DFT results

PBE gives Hf2ZrTiO8 (P-42m) an a of 5.087 Å, a unit-cell parameter c of 5.090 Å, a density of 7.867 g cm⁻³ and a mean nearest-neighbour distance of 2.007 Å.

PBE gives L10 NiFe (-1% (001) biaxial strain) an a of 2.492 Å, a unit-cell parameter c of 3.620 Å, a density of 8.458 g cm⁻³, a mean nearest-neighbour distance of 2.492 Å, a shortest Ni–neighbor distance in the first coordination shell of 2.492 Å and a maximum first-shell Ni–neighbour separation r_max of 2.526 Å. In experiments on unstrained NiFe (tetrataenite, P4/mmm), a = 2.533, c = 3.582 Å (X-ray diffraction) and the density is 8.28 g/cm³.

SevenNet-l3i5 (machine-learned potential) gives Ca2Au3Sb3O8 (#155) an enthalpy of formation of -1.00 eV atom⁻¹.

PBEsol gives Si5C3Ge2 (R3m) (-0.5% biaxial strain in the (0001) plane) a density of states within about 0.2 eV of the Fermi energy of 0.239 states/eV per atom.